Calculated properties

With r²SCAN+rVV10 with HSE06 band edges, we obtain for a trigonal SiO2(10-10)/LaFeO3(110) heterostructure a valence offset (film less substrate) of -1.93 eV and a conduction offset (film less substrate) of 2.27 eV.
Calculations on a film of Tb0.7Hf0.3ON0.43 on 4H-SiC with r²SCAN with hybrid band edges (remark: a learned potential made the glass; 4f levels left out) yield a hole barrier of 0.676 eV.
Calculations on Ti2AlN(0001) on BaCu2O2(100) with r²SCAN+rVV10 yield a shortest distance across of 2.00 Å and an interface dipole of 2.79 eV.
Calculations on Pmc21 InGaN2(100) [wurtzite (11-20)] on P63mc InN(10-10) with r²SCAN+rVV10 with HSE06 band edges yield a valence offset (film less substrate) of 0.23 eV and a conduction offset (film less substrate) of 1.14 eV.
Calculations on Fm-3m ErSb(100) on Fd-3m ZnGa2O4(100) with r²SCAN+rVV10 with HSE06 band edges (remark: this method failed a lab check: a barrier's change between two metals on one substrate; 4f levels left out) yield an electron barrier of 0.39 eV and a hole barrier of 4.03 eV.
With r²SCAN+rVV10, we obtain for Sm(0001) on LiTaO3(11-20) a shortest distance across of 2.25 Å and an interface dipole of -1.07 eV.
With r²SCAN with HSE06 band edges, we obtain for Nb3Pb on 4H-SiC(0001) (remark: this method failed its lab check) an electron barrier of 0.86 eV and a hole barrier of 2.28 eV.
Calculations on Nb(110) on MoO2(010) (tugarinovite structure) with r²SCAN+rVV10 yield a spacing of 1.04 Å.
Calculations on HfN(100) on TiSi(210) with r²SCAN+rVV10 yield a work of separation of 2.17 J/m², a shortest distance across of 2.46 Å and a contact potential of -2.27 eV.
Calculations on the interface between TiN(001) and tetragonal zirconia-type ZrO2(001) with r²SCAN+rVV10 yield a spacing of 1.99 Å.
Calculations on an InNbO4(110)/c-BN(110) heterostructure with r²SCAN+rVV10 with HSE06 band edges yield a valence offset (film less substrate) of -1.76 eV and a conduction offset (film less substrate) of -2.69 eV.
Calculations on CuZn(110) on SnO2-ended BaSnO3(001) (cubic perovskite structure) with r²SCAN+rVV10 (remark: this method failed a lab check: a work of adhesion's change between two substrates) yield a work of separation of 1.52 J/m², a work of adhesion (at most twice the metal's surface energy) of 1.52 J/m² and a contact angle of 93 degrees.
With r²SCAN+rVV10 with HSE06 band edges, we obtain for I-42d CuBSe2(101) on P42/nmc ZrO2(100) a valence offset (film less substrate) of 2.96 eV and a conduction offset (film less substrate) of -0.39 eV.
With dielectric-dependent PBE0, we obtain for amorphous B0.6Y0.4O0.91N0.39 on 4H-SiC (remark: a learned potential made the glass) a calculated insulator gap of 5.611 eV.
With a dielectric-dependent hybrid with spin–orbit coupling, we obtain for the PbSnO3/YxBi1−xScO3 (x = 0.5) heterojunction on NdScO3(001) (remark: this method failed a lab check: barrier for electrons) an electron barrier from the first layer into the second of 1.383 eV.
With r2SCAN, we obtain for As in place of Si at the interface of WSi2(110) on Si(111) (1.95×10¹⁴ per cm²) (remark: an idealized interface; this method failed its lab check) a shift of the electron barrier (doped less clean) of -0.26 eV.
With r²SCAN+rVV10, we obtain for Ir(110) on TiAl(110) a work of separation of 5.74 J/m², a shortest distance across of 2.36 Å and a contact potential of 0.84 eV.
Calculations on La2Hf2O7(110) on Al(110) with r²SCAN+rVV10 (remark: this method missed its lab check) yield an electronic permittivity of the film along the normal of 4.33.
With r²SCAN with HSE06 band edges, we obtain for Ag3In on SiGe(110) (remark: this method failed its lab check) an electron barrier of 0.85 eV and a hole barrier of 0.18 eV.
With r²SCAN+rVV10 with HSE06 band edges, we obtain for Sb(0001)/AgTcO4(001) (remark: this method failed a lab check: a barrier's change between two metals on one substrate) an electron barrier of 0.26 eV and a hole barrier of 2.26 eV.
With r²SCAN+rVV10 with HSE06 band edges, we obtain for a vertical WSeS/HfS2 heterostructure of monolayers an electron barrier from the lower sheet into the upper of 0.862 eV.
With r²SCAN+rVV10, we obtain for AlB2(0001) on InSb(110) a shortest distance across of 2.31 Å and an interface dipole of 1.81 eV.
With r²SCAN+rVV10 with HSE06 band edges, we obtain for LaPt2(111)/InGaN2(010) [wurtzite (10-10)] (remark: this method failed a lab check: a barrier's change between two metals on one substrate) an electron barrier of 0.34 eV and a hole barrier of 1.25 eV.
With r²SCAN with HSE06 band edges, we obtain for a LaRh3/AlN(000-1) stack (remark: this method failed its lab check) an electron barrier of 3.18 eV and a hole barrier of 2.43 eV.